Simulation summary

According to r2SCAN with HSE06 band edges, O-site F (F$_{\mathrm{O}}$) in bismite (bismuth trioxide) (site 4e at 0.28 0.2 0.21) has a (+1/-1) CTL above the VBM of 2.79 eV and a (+1/-1) CTL below the CBM of 0.58 eV.
According to r2SCAN+rVV10, Cu$_2$SiTe$_3$(010) surface (Cc, No. 9) (top layer half a plane of Cu$_2$Te$_2$, then CuSiTe$_2$) has a half the trace of the surface stress tensor (tensile positive) of 0.0 N/m.
At the HSE level, a random alloy of Co0.25Mg0.75F2 (P42/mnm) shows a theoretical E$_{gap}$ of 5.15 eV.
According to r2SCAN with HSE06 band edges, a missing O atom (V$_{\mathrm{O}}$) in Co$_3$YO$_6$ (C2/m, No. 12) (site 8j at 0.23 0.33 0.69) has an unpaired-spin count for q = +1 of 1, an unpaired-spin count for q = 0 of 0.00 and an unpaired-spin count for q = -1 of 1.